compound & space group & case & functional & remark & zero-field splitting D (spin-spin part only) [MHz] & size of the zero-field splitting E (spin-spin part only) [MHz] \\
\hline
4H-SiC & P63mc & O on C's site next to a vacancy of Si, 4H polytype, charge 0, spin 1, on the hexagonal site of C and the quasi-cubic site of Si, about Cs symmetry & PBEsol on HSE06 geometries & such values missed their lab check; not corrected for spin contamination & 1597 & 175 \\
monoclinic zirconia & - & C on the O site, q = +2, S = 1, 3-coordinate O site, mean O–Zr distance 2.09 Å, near-C1 symmetry & HSE06 hybrid DFT & such values missed their lab check; this charge is never the stable one; the ground state is unsure; not corrected for spin contamination; values under 150 MHz may be the supercell's & 16337 & 84 \\
wurtzite AlN & P63mc & Si on N's site, charge +1, spin 1, about Cs symmetry & r2SCAN on HSE06 geometries & such values missed their lab check; not corrected for spin contamination & 4463 & 171 \\
quartz (silica) & P3$_{2}$21, No. 154 & C on the O site complexed with Ga on the Si site, spin-1 center in the -1 charge state, symmetry close to C1 & PBEsol on HSE06 geometries & such values missed their lab check; not corrected for spin contamination & 21137 & 268 \\
zinc-blende gallium phosphide & - & Ga monovacancy, net charge -1, S = 1 spin state, roughly trigonal (C_3v) & r2SCAN on HSE06 geometries & such values missed their lab check; not corrected for spin contamination & 783 & 0.00 \\
diamond cubic Si & Fd-3m & In on Si's site next to a vacancy of Si, charge -1, spin 1, about D3d symmetry & r2SCAN on HSE06 geometries & such values missed their lab check; not corrected for spin contamination & 222 & 0.00 \\
α-gallium nitride & - & B on the Ga site complexed with a N self-interstitial, +1 charge state, spin-1, near-Cs symmetry & HSE06 hybrid DFT & such values missed their lab check; not corrected for spin contamination & 16382 & 265 \\